| crystal | space group | method | result |
|---|---|---|---|
| Ac2Ge3O9 | I23 | r²SCAN | computed band gap 2.37 eV |
| Cs4BaSb2 | R3m | r²SCAN | density 4.24 g/cm³; energy above competing phases 83 meV/atom; cohesive energy 2.06 eV/atom |